Computed values

Q³ α-cristobalite SiO2(101) surface (4.9 SiOH nm⁻²), band of the Si-O stretch of OH bonded to Si (mixed with the motion of the slab's own bonds; bend of OH bonded to Si; the higher in wavenumber of 2 such; 2 modes per cell) at the reacting site after the step O-SiH2I* + H2O → O-SiH2(OH)* + HI (earlier: SiH2I2 binds at O-H and loses I as HI), simulation cell of 1.6 nm² / r²SCAN+rVV10 (remark: the product may have lower forms) / average bond length for the stretching mode: 1.624 Å / Cartesian spring constant between the bonded atoms along the internuclear axis: 27.0 eV/Å² / relative contribution of the named vibration to the band: 57 %